Crystal  Symmetry  System  Method  Remark  Result
tetragonal ordered Ba0.5Sr0.5TiO3  P4/mmm, #123  -1.2% biaxial strain in the (100) plane  rigid-ion Morse (force field)  -  E(ε) − E(0) 2.629 meV per atom; direction-averaged in-plane stress σip (positive for tension) -2.875 GPa
trigonal Si2CGe  P3m1, #156  +2.25% uniaxial strain along [1-100], other dimensions held  CHGNet 0.3.0 (machine-learned potential)  -  E(ε) − E(0) 3.460 meV per atom; σ (uniaxial, tension positive) 3.210 GPa
Cd7ZnSe8  P3m1  +2.4% shear strain between [11-20] and [0001]  PET-OMat-S (machine-learned potential)  -  E(ε) − E(0) 0.744 meV per atom; shearing stress (τ) 0.345 GPa
monoclinic ordered Hf0.25Ti0.75O2  C2/m, #12  +2.4% biaxial strain in the (001) plane  PET-OMat-S (machine-learned potential)  -  E(ε) − E(0) 12.30 meV per atom; direction-averaged in-plane stress σip (positive for tension) 7.395 GPa
Ni2PClBr2  -  free-standing 2D crystal, +3% uniaxial strain in its plane, at right angles to a shortest lattice vector  RPBE  doubtful  E(ε) − E(0) 3.128 meV per atom
antifluorite Li2S  Fm-3m, #225  -2% biaxial strain in the (001) plane  WC  -  E(ε) − E(0) 3.773 meV per atom; direction-averaged in-plane stress σip (positive for tension) -2.024 GPa
Nb2MoRu9  P4/mmm  -4.5% biaxial strain in the (110) plane  PET-OMat-S (machine-learned potential)  -  E(ε) − E(0) 104.3 meV per atom; direction-averaged in-plane stress σip (positive for tension) -27.09 GPa
Hf2TiSiO8  I-4m2  +2.4% uniaxial strain along [110]  AM05  -  E(ε) − E(0) 2.878 meV per atom; σ (uniaxial, tension positive) 3.674 GPa